Compound	Symmetry	Functional	Theoretical band gap Eg [eV]
rhombohedral YPt2NiGa4	R-3m	WC	0.00